Computed values

We ran LMBJ on Cd2Zn4S2TeSe3 (space group Cm) and found that its theoretical VBM–CBM gap is 2.1 eV. When rock-salt gallium monophosphide is calculated with AM05, the N(E) within ~0.2 eV of EF is 0.527 states/eV per atom and the average Fermi velocity is 8.344 10⁵ m/s. When Ga4In3SbAs6 (space group Cm) is calculated with r2SCAN, the cell volume per atom is 26 Å³/atom. We ran PBEsol on Zr4VB3N2 (space group R-3m) (on the lattice of Zr4VC3N2) and found that its theoretical VBM–CBM gap is 0.0 eV.